compound, symmetry, case, theory, remark, result
Cu2InGaO4, #164, N_O center, "the study of a defect (r²SCAN, along one configuration coordinate)", -, room-temperature spectral width of the acceptor emission 0.23 eV
Ga3AlN4, #31, -, r2SCAN meta-GGA, -, rigidity modulus 118 GPa; tensile modulus 297 GPa
Na2Zn7Sn2As8, #115, -, r²SCANh, -, calculated lowest direct bandgap 0.56 eV; mass density 5.27 g cm⁻³; decomposition energy (negative if stable) 15 meV per atom
Li13W15N28, #146, -, r2SCAN meta-GGA, -, rigidity modulus 107 GPa; tensile modulus 273 GPa
Ba3SrCaO(O2)4, #129, -, r2SCAN meta-GGA, -, mean atomic volume 16 Å3/atom
TlBi2GaO6, #27, -, HSE06 hybrid DFT, -, calculated energy band gap 2.2 eV
CaTaN2, #227, -, r2SCAN meta-GGA, -, mean atomic volume 12 Å3/atom
Gd4SiO4(AsO4)3, #115, -, r2SCAN meta-GGA, the magnetic order is undecided, site magnetic moment (max.) 6.88 Bohr magnetons; magnetization 0.04 T; energetic preference for ferromagnetism over the lowest-lying alternative ordering -9 meV per magnetic atom
Mg3ZnO4, #47, -, evGW0, -, calculated energy band gap 6.2 eV
CaFe4Pt2, P42/mnm, -, r2SCAN meta-GGA, -, site magnetic moment (max.) 3.10 Bohr magnetons; magnetization 1.29 T; absolute DOS spin polarization at EF 54 %; energetic preference for ferromagnetism over the lowest-lying alternative ordering 71 meV per magnetic atom
InAl2Te3, #12, -, HSE06+D3, -, calculated energy band gap 1.1 eV
Zr2Al2SiTe, #63, -, r²SCAN+rVV10, -, K0 98 GPa
LiBa3TeF5, #129, -, r2SCAN meta-GGA, -, K0 49 GPa
ThHfC2, R-3m, -, DFT (PBEsol), -, mean atomic volume 15 Å3/atom
KGdAc2O4I2, P4/mmm, -, r²SCAN+rVV10, -, formation energy from the elements -3.0 eV atom⁻¹
Rb2AlBO4, F-43m, -, GW (G0W0 from r²SCAN), -, calculated energy band gap 7.8 eV
Al5AsP4, #36, (010) face, r2SCAN meta-GGA, -, γ_surf 0.9 J m⁻²
Mg4Co2TiO8, I4/mmm, -, r2SCAN meta-GGA, -, magnetic moment 0.0 μ_B/atom
Ti2Co2Au2Al, #139, -, r2SCAN meta-GGA, -, rigidity modulus 44 GPa; tensile modulus 121 GPa
CaCo2Si2, #139, -, r2SCAN meta-GGA, -, mass density 4.83 g cm⁻³; decomposition energy (negative if stable) -49 meV per atom; cohesive energy Ec 4.71 eV atom⁻¹; DOS at EF 0.32 per eV per atom
PbGaF7, #4, -, r2SCAN meta-GGA, -, formation energy from the elements -2.4 eV atom⁻¹
MnAs2, Pa-3, (210) surface, r2SCAN meta-GGA, -, γ_surf 0.9 J m⁻²
BiAlO3, #148, -, r2SCAN meta-GGA, -, electronic part of the relative permittivity at the r²SCAN level 3.80
Sr2RuSi, #160, -, r²SCAN+rVV10, -, mean atomic volume 31 Å3/atom